Computed values

Q: What does PET-OMAD-S (machine-learned potential) give for ordered Mg0.25Cd0.25Zn0.5Te (#121)?
A: The E_f is -0.49 eV per atom.

Task: estimate the B1WC result for AgAuI2 (#12).
Answer: calculated direct gap Eg,dir 3.506 eV

Q: What does N12 give for ThSe2Cl2 (#12)?
A: The electron band mass is 0.49 mₑ.

Task: estimate the PBEsol result for KAgTl2O2 (#8) (remark: without LO-TO splitting).
Answer: top zone-centre optical mode 372 cm^-1